{"compound": "triclinic Sn₄ZrO₁₀", "space_group": "P1̄", "method": "HSE06", "theoretical smallest valence-to-conduction band separation at the same k-point [eV]": 3.60, "theoretical energy gap including spin-orbit interaction [eV]": 3.61}